Calculated properties

[HSE06 hybrid DFT] MgAu2S4 (space group I41/a): theoretical band gap = 1.41 eV
[SG4] MgHg3Te4 (space group P-43m) (remark: doubtful: the gap is so narrow that the bands may be crossed or inverted): theoretical band gap = 0.02 eV
[DD-r2SCANH] Ca6ZrSe8 (space group Fm-3m), -2.25% biaxial strain in the (001) plane: theoretical band gap = 3.04 eV
[r2SCANh] KNaZnTe2 (space group I-4m2): theoretical band gap = 1.99 eV
[HSE06 hybrid DFT] InGaB3As5 (space group Cm): theoretical band gap = 0.79 eV
[HSE06 hybrid DFT] SrMgAl4 (space group P6/mmm), -2% uniaxial strain along [11-20]: theoretical band gap = 0.00 eV
[HSE06 hybrid DFT] Tl3AsO4 (space group P6_3): theoretical band gap = 3.55 eV
[HSE06 hybrid DFT] orthorhombic ZrMo2O8, +2% uniaxial strain along [010]: theoretical band gap = 4.68 eV
[GW (G0W0@r2SCAN)] InGaAlP3 (space group C222_1): theoretical band gap = 2.21 eV
[HISS] HfTi2N2 (space group Immm), at 7.5 GPa: theoretical band gap = 0.00 eV
[sX-LDA] LiAs3 (space group C2/m): theoretical band gap = 0.00 eV
[HSE06 hybrid DFT] BeCd3TeSe3 (space group R3m): theoretical band gap = 1.85 eV
[r2SCAN+rVV10] La2AuNi2 (space group Immm): theoretical band gap = 0.00 eV
[HSEsol+SOC] La4Pt4SbAs3 (space group Imm2): theoretical band gap = 0.00 eV
[HSE06+D3] LuScS2Cl2 (space group Pmm2): theoretical band gap = 3.29 eV
[optB88-vdW] InGa3AsBi3 (space group R3m), on the lattice of InGa3AsSb3: theoretical band gap = 0.00 eV